Calculated properties

the reactant complex of the gas-phase oxidative addition Ru(CH3)Cp(CO) + CH3OH → RuH(CH3O)(CH3)Cp(CO) (in the singlet electronic state) was studied in ωB97X-D3(BJ), where its interatomic distance R(O-H) for the bond cleaved during the reaction equals 0.97 angstrom, its O-H Mayer bond order (bond broken by the reaction) equals 0.93, its Ru–O distance (bond formed in the reaction) equals 2.18 angstrom, its Ru–O Mayer BO (bond made in the reaction) equals 0.31, its Ru–H distance (bond formed in the reaction) equals 2.57 angstrom and its Ru–H Mayer BO (bond made in the reaction) equals 0.03.